First-principles data

formula	space group	method	result
Ca₂TiVO₆	C2/m	r²SCAN+U	Bader volume averaged over Ca sites 11.4 Å³; Bader volume averaged over Ti sites 6.6 Å³; Bader volume averaged over V sites 6.6 Å³; Bader volume averaged over O sites 12.3 Å³
La₆Ir₂TeSe₃	C2/m	r²SCAN+rVV10	Bader volume averaged over La sites 22.9 Å³; Bader volume averaged over Ir sites 33.8 Å³; Bader volume averaged over Te sites 38.9 Å³; Bader volume averaged over Se sites 34.6 Å³
Rb₃Cu₈Se₆	C2/m	DFT (r2SCAN)	Bader volume averaged over Rb sites 27.2 Å³; Bader volume averaged over Cu sites 13.4 Å³; Bader volume averaged over Se sites 28.7 Å³
LaNi2Pt3	P6/mmm	DFT (r2SCAN)	Bader volume averaged over La sites 19.9 Å³; Bader volume averaged over Ni sites 11.7 Å³; Bader volume averaged over Pt sites 19.2 Å³
Sr2Rh3	Cmce	DFT (r2SCAN)	Bader volume averaged over Sr sites 19.0 Å³; Bader volume averaged over Rh sites 24.7 Å³
Pt₂AuS₄	P2/m	DFT (r2SCAN)	Bader volume averaged over Pt sites 16.9 Å³; Bader volume averaged over Au sites 22.8 Å³; Bader volume averaged over S sites 19.6 Å³
Zr₄InAlN₂	P6̄m2	DFT (r2SCAN)	Bader volume averaged over Zr sites 14.8 Å³; Bader volume averaged over In sites 27.1 Å³; Bader volume averaged over Al sites 24.2 Å³; Bader volume averaged over N sites 12.5 Å³
In₄Sn₃O₁₂	P1	DFT (r2SCAN)	Bader volume averaged over In sites 11.7 Å³; Bader volume averaged over Sn sites 10.3 Å³; Bader volume averaged over O sites 12.8 Å³
Sc3ZrO6	P21/m	DFT (r2SCAN)	Bader volume averaged over Sc sites 8.4 Å³; Bader volume averaged over Zr sites 11.2 Å³; Bader volume averaged over O sites 12.4 Å³
CaLaIn₄	F4̄3m	DFT (r2SCAN)	Bader volume averaged over Ca sites 16.4 Å³; Bader volume averaged over La sites 27.2 Å³; Bader volume averaged over In sites 29.7 Å³
Rh₂GeAs	Pmn2₁	DFT (r2SCAN)	Bader volume averaged over Rh sites 15.9 Å³; Bader volume averaged over Ge sites 13.9 Å³; Bader volume averaged over As sites 15.6 Å³
Cs₂KMnCl₆	I4/mmm	r²SCAN+U+rVV10	Bader volume averaged over Cs sites 39.2 Å³; Bader volume averaged over K sites 18.7 Å³; Bader volume averaged over Mn sites 9.3 Å³; Bader volume averaged over Cl sites 32.4 Å³
Ti₄CrAl₃	P4/mmm	DFT (r2SCAN)	Bader volume averaged over Ti sites 12.4 Å³; Bader volume averaged over Cr sites 16.5 Å³; Bader volume averaged over Al sites 19.5 Å³
Ga₂Te₅ (digallium pentatelluride)	Cc	r²SCAN+rVV10	Bader volume averaged over Ga sites 17.3 Å³; Bader volume averaged over Te sites 38.4 Å³
C₁₂H₈Cl₂N₂Pb	C2/c	r²SCAN+rVV10	Bader volume averaged over N sites 14.0 Å³; Bader volume averaged over H sites 6.5 Å³; Bader volume averaged over Pb sites 25.8 Å³; Bader volume averaged over C sites 10.1 Å³; Bader volume averaged over Cl sites 35.3 Å³
Zr₂NiIr	Amm2	DFT (r2SCAN)	Bader volume averaged over Zr sites 13.9 Å³; Bader volume averaged over Ni sites 18.2 Å³; Bader volume averaged over Ir sites 24.4 Å³